Computed values

C + F system (two neutral atoms in free space), spin-polarized (unrestricted), lowest state found by scalar-relativistic PBE0 (remark: unlike r2SCAN's) => N↑ − N↓ at 0.05 Å separation 1
C + Cl system (two neutral atoms in free space), spin-polarized (unrestricted), lowest state found by scalar-relativistic ωB97M-V (remark: unlike r2SCAN's) => N↑ − N↓ at 0.2 Å separation 1, N↑ − N↓ at 0.7 Å separation 1
B + Pb system (two neutral atoms in free space), spin-polarized (unrestricted), lowest state found by scalar-relativistic r²SCAN => N↑ − N↓ at 1.1 Å separation 1, N↑ − N↓ at 1.2 Å separation 1, N↑ − N↓ at 1.3 Å separation 1, N↑ − N↓ at 1.4 Å separation 1, N↑ − N↓ at 1.5 Å separation 1, N↑ − N↓ at 1.6 Å separation 1
Ru + Pd system (two neutral atoms in free space), spin-polarized (unrestricted), lowest state found by scalar-relativistic r²SCAN (remark: spin-contaminated, so the true ground state's may differ) => N↑ − N↓ at 0.6 Å separation 2
Sr + Pd system (two neutral atoms in free space), spin-polarized (unrestricted), lowest state found by scalar-relativistic MP2 (remark: unlike r2SCAN's) => N↑ − N↓ at 0.45 Å separation 2, N↑ − N↓ at 0.6 Å separation 0.00
Be + I system (two neutral atoms in free space), spin-polarized (unrestricted), lowest state found by scalar-relativistic r²SCAN (remark: the basis may hold a barely bound electron too tightly) => N↑ − N↓ at 0.3 Å separation 1
isolated Ta⁰–Ta⁰ atom pair, spin-polarized (unrestricted), lowest state found by scalar-relativistic PBE0 (remark: unlike r2SCAN's) => N↑ − N↓ at 0.45 Å separation 4, N↑ − N↓ at 1.8 Å separation 2, N↑ − N↓ at 2 Å separation 2
Cd + Au system (two neutral atoms in free space), spin-polarized (unrestricted), lowest state found by scalar-relativistic ωB97M-V (remark: unlike r2SCAN's) => N↑ − N↓ at 0.5 Å separation 3, N↑ − N↓ at 1 Å separation 1